When Mo5Sb4 (I4/m) is calculated with r2SCAN meta-GGA, the bulk modulus is 120 GPa.
We ran r2SCAN meta-GGA on C2Ga2Mo3Ta (P3m1) and found that its mean interband ε2 from 800 to 2500 nm is 36.
We ran r2SCAN meta-GGA on Cl6Na3Sc (P21/c) and found that its mean Bader charge (Na) is 0.89 e, its mean Bader charge (Sc) is 2.03 e and its mean Bader charge (Cl) is -0.79 e.
We ran HSE06 hybrid DFT on LaMg3Sb3 (R-3) and found that its theoretical band gap is 1.1 eV.
When HgSeSn (Cmme) is calculated with r2SCAN+rVV10, the mean Bader charge (Hg) is -0.01 e, the mean Bader charge (Sn) is 0.90 e and the mean Bader charge (Se) is -0.88 e.
We ran r2SCAN+rVV10 on ordered Cs0.5Na0.5InBi (P-3m1) and found that its theoretical band gap is 0.0 eV.
When K2MgPu2Se6 (C2/m) is calculated with r2SCAN+rVV10, the formation energy is -1.6 eV per atom.
We ran r2SCAN meta-GGA on CaNi2Si3 (Cmcm) and found that its colour CIELAB (L*) is 78, its colour CIELAB (a*) is 0.00, its colour CIELAB (b*) is 6 and its colour CIELAB (C*) is 6.
We ran r2SCAN+rVV10 shifted to the HSE06 gap on Cs4AuHF2 (P2/m) and found that its refractive index at long wavelengths is 1.78, its electronic permittivity is 3.17, its refractive index at 589 nm is 1.84, its birefringence at long wavelengths is 0.011, its birefringence at 589 nm is 0.013 and its Abbe number is 16.
We ran r2SCAN+U on AmCrO6Sr2 (P21/c) and found that its mean electron effective mass is 2.80 electron masses.
We ran r2SCAN meta-GGA on Cu2ZnZr (Fm-3m) and found that its mean Bader charge (Zr) is 1.51 e, its mean Bader charge (Cu) is -0.69 e and its mean Bader charge (Zn) is -0.13 e.
We ran r2SCAN meta-GGA on ZrCuAu (P-6m2) and found that its mean Bader basin volume (Zr) is 14.3 Å³, its mean Bader basin volume (Cu) is 14.8 Å³ and its mean Bader basin volume (Au) is 21.7 Å³.
When Mo2OF8 (C2/m) is calculated with r2SCAN+U+rVV10, the field gradient Vzz (Mo) is 11.9 ×10²¹ V/m², the field gradient's asymmetry (Mo) is 0.21, the quadrupole coupling size (Mo) is 6.35 MHz, the highest NQR line (Mo) is 1.89 MHz, the field gradient Vzz (O) is 2.64 ×10²¹ V/m² and the field gradient's asymmetry (O) is 0.85.
When Ag2Br8NpSr (P-1) is calculated with r2SCAN+U, the volume is 34 Å³ per atom.
We ran r2SCAN meta-GGA on Cr3V2W (Cmmm) and found that its interband ε2 (0.5 eV) is 22, its interband ε2 (0.75 eV) is 17, its interband ε2 (1 eV) is 18, its interband ε2 (1.25 eV) is 17, its interband ε2 (1.5 eV) is 17 and its interband ε2 (2 eV) is 31.
When La2Ni12P5 (P21/m) is calculated with r2SCAN meta-GGA, the mean Bader basin volume (La) is 19.5 Å³, the mean Bader basin volume (Ni) is 11.4 Å³ and the mean Bader basin volume (P) is 14.6 Å³.
When CeGe2Li (Pnma) is calculated with r2SCAN meta-GGA, the electrons per atom (filled shells, Ge 4p) is 3.0 and the band centre from the Fermi level (filled shells, Ge 4p) is -2.77 eV.
When AlFeHfPt (F-43m) is calculated with r2SCAN meta-GGA, the permittivity at 633 nm (ε1) is 6.6 and the permittivity at 633 nm (ε2) is 13.
When Li3MgNi3O8 (P1) is calculated with r2SCAN+U, the formation energy is -1.6 eV per atom.
When Li6S7Sb2 (C2/m) is calculated with r2SCAN meta-GGA, the theoretical band gap with spin-orbit coupling is 0.00 eV.
When Hf4NiSi (I422) is calculated with r2SCAN meta-GGA, the quadrupole coupling size (Ni) is 14.3 MHz, the highest NQR line (Ni) is 7.13 MHz, the field gradient Vzz (Si) is 3.42 ×10²¹ V/m² and the field gradient's asymmetry (Si) is 0.00.
When Ag4InSc2 (R-3m) is calculated with r2SCAN meta-GGA, the plasma frequency is 4.39 eV, the rms Fermi velocity is 5.64 ×10⁵ m/s, the resistivity times mean free path is 15.1 ×10⁻¹⁶ Ω m², the lowest plasma frequency is 4.15 eV, the highest plasma frequency is 4.51 eV and the resistivity times mean free path along best axis is 14.6 ×10⁻¹⁶ Ω m².
When Ba2Nb2O10Te (Pbca) is calculated with r2SCAN meta-GGA, the shear modulus is 45.3 GPa, the Young's modulus is 115 GPa, the Poisson ratio is 0.27, the density is 5.49 g/cm³, the hydrostatic bulk modulus is 80.7 GPa and the universal anisotropy index is 0.38.
When LaCeTi2O6 (Pmn21) is calculated with HSE06 hybrid DFT, the theoretical band gap is 1.6 eV.